First-principles data

1. HfZrO4 (space group #7), Fe-for-Hf substitution, chemically ordered alloy, most stable configuration at every charge state: r2SCAN meta-GGA (remark: the supercell may bias an open shell's anisotropy; not checked against measurements) slope of the formation energy with tensile biaxial strain in the (001) plane (charge -1, Fermi level at the valence band top) 24 meV/%, slope of the formation energy with tensile strain under uniaxial stress along [100] (charge -1, Fermi level at the valence band top) 16 meV/%
2. a-Si3N4 slab terminated by NH2 (4.3 nm⁻²) and NH (4.3 nm⁻²), reaction C2H3O2* + H* → AcOH at a full inhibitor layer of acetic acid (bound by AcOH + NH2* → C2H3O2* + NH3; 4.3 per nm²), 1.16 nm² surface unit cell: r2SCAN+rVV10 (remark: this method missed its lab check on layers' densities and losses; a higher saddle may lie on the way; its edge-sharing tetrahedra may be unusually reactive; one patch of a glass that a learned potential made; the saddle may be that of another motion; the slab has a lower form) activation barrier 2.13 eV
3. (100) surface of HfF4, reaction Hf* + 4 F* + 3 CH4(g) → Hf vacancy + HfF(CH3)3(g) + 3 HF(g) at a top Hf atom (originally bonded to 6 F), surface unit cell of 1.52 nm²: ωB97M-V//r2SCAN+rVV10 (remark: r2SCAN+rVV10 missed its lab check on which materials etch) overall reaction energy per atom removed 10.71 eV
4. gas-phase ion-pair formation e⁻ + TiEtCl2 → TiEtCl⁺ + Cl⁻ + e⁻: B2GP-PLYP-D3(BJ)//ωB97X-D3(BJ) (remark: not checked against measurements) thermochemical threshold energy at 0 K 8.15 eV
5. a-Ga2O3, Ga atom (bonded to 4 O at 1.79 to 1.89 Å), sample 2, generated by quenching, no defect introduced: LAK on r2SCAN geometries (remark: such values missed their lab check; a learned potential made the glass; the sign means little, as η is near 1) quadrupole coupling C_Q of ⁷¹Ga 14.0 MHz
6. hcp Ru (space group #194): RPBE (remark: not checked against measurements) squared Drude plasma energy (along a) 67.3 eV², squared Drude plasma energy (along c) 84.4 eV²
7. bilayer van der Waals heterostructure of PtSe2 on HfSe2 in the antiparallel AbC BaC configuration, stacking sequence read from the bottom up, capital letters denote anions, lattice-matched by strain: DFT-LDA (remark: not checked against measurements) valence band maximum relative to the vacuum above -5.745 eV, conduction band minimum relative to the vacuum above -5.523 eV
8. amorphous InGaZnO4, H atom (neighbours Zn at 1.71 Å (which has 4 O), In at 1.93 Å (6 O); nearest O at 2.53 and 2.61 Å) at interstitial H (charge -1; as H on metal; nearest metals Zn at 1.7 Å, In at 1.9 Å, Zn at 2.4 Å, In at 3.1 Å and Ga at 3.5 Å): r2SCAN meta-GGA (remark: such values missed their lab check, which had only other elements; a learned potential made the glass; usually not the lowest form at this charge) quadrupole coupling C_Q of ²H 0.071 MHz, field-gradient asymmetry η 0.08
9. diamond cubic Si (space group Fd-3m), Au on Si's site next to a vacancy of Si, charge -1, atom: Si with 3 Si at 2.36 to 2.43 Å and 1 Au at 2.65 Å, 2.1 Å from the defect: HSE06 ΔSCF on r2SCAN geometries (remark: such values missed their lab check; one k-point can split like atoms by about 0.3 eV; the frozen core may make Si's shifts 10 to 20% too large) core-level Si 2p binding-energy shift (relative to the perfect crystal) -0.20 eV
10. gaseous Co(OAc)2⁺, cation of: bis(acetato)cobalt: ωB97M-V//ωB97X-D3(BJ) ground-state spin multiplicity 3
11. amorphous InZnO_x (In/Zn = 2/1), In atom (bonded to 5 O at 2.10 to 2.23 Å), sample 2, generated by quenching, no defect introduced: r2SCAN with semicore states (remark: such values missed their lab check, which had only other elements; a learned potential made the glass) quadrupole coupling C_Q of ¹¹⁵In 233 MHz
12. Rh(CH2CHCHCH2)Cp adsorbed on Rh(111): RPBE//rev-vdW-DF2 (remark: the same calculation in rev-vdW-DF2 missed its lab check on binding energies; some starts fell apart, so it may be short-lived) harmonic free energy of adsorption at 10 Pa (200 °C) 0.74 eV, harmonic free energy of adsorption at 10 Pa (300 °C) 1.01 eV, harmonic free energy of adsorption at 10 Pa (400 °C) 1.29 eV
13. Si dangling bond (backed by three O) with added H near the interface of SiO2 on Si(001) (model 2), 2.6 Å into the a-SiO2 from interface 1: HSE06 hybrid DFT (remark: one site in one model; a lower structure may be missing; this method missed its lab check) passivation reaction energy (negative if exothermic) exchanging atoms with H2 molecules (Fermi level at mid-gap of Si) -1.98 eV
14. an adatom of S on free-standing monolayer 2H-WSe2: r2SCAN+rVV10 (remark: the carrier is lower when delocalised; the same atoms are lower as another defect; such values missed their lab check) transition level above valence band (0/-1) 2.04 eV, transition level below conduction band (0/-1) -0.33 eV, transition level relative to the vacuum level (0/-1) -3.31 eV
15. NbCl4 (space group #12): r2SCAN+rVV10//rev-vdW-DF2 (remark: not checked against measurements) formation energy -1.62 eV per atom; vs experiment: formation enthalpy -694.5 kJ/mol, or -1.44 eV/atom (298 K)
16. Nb–O bond cleavage in NbO(OH)2-ONbO(OH)2 (a cluster model of Nb2O5) by H3PO4 in aqueous solution, 3 added explicit waters, c(etchant) = 1 mol/L, via initial addition of the new group to the metal: PBE0-D3(BJ)/SMD//B3LYP-D4 (remark: this method missed its lab check; the change with temperature is unreliable; rough, as its top isn't a saddle; the metal has fewer neighbors than in many solids, so may react far more easily than its film; the metal may hold too few waters; ωB97M-V's barriers on metals are below measured ones; forms with a further bridge, which can be much lower, were left out) log10 of the Eyring rate per bond in s⁻¹ (80 °C, 1 mol/L of etchant) 7.0, log10 of the Eyring rate per bond in s⁻¹ (160 °C, 1 mol/L of etchant) 8.0